{"compound": "amorphous HfO₂ with 6.7 OH per nm²", "system": "one impact of a neutral 25 eV Ar atom, incident at 90° to the surface plane, undeflected path 1.81 Å from H and 1.95 Å from O, respectively 0.8 and 1.2 Å beneath the highest host atom, depth positive below that atom, target temperature 0 K", "method": "r2SCAN molecular dynamics", "remark": "the total energy wasn't well conserved; one trajectory, not a mean; a learned potential made the glass", "ΔE_pot(t = 37.6 fs) [eV]": 6.71, "ΔE_pot(t = 45.9 fs) [eV]": 9.50, "ΔE_pot(t = 53.4 fs) [eV]": 13.31, "ΔE_pot(t = 77.4 fs) [eV]": 7.69, "ΔE_pot(t = 113.4 fs) [eV]": 8.50, "ΔE_pot(t = 140.4 fs) [eV]": 7.51}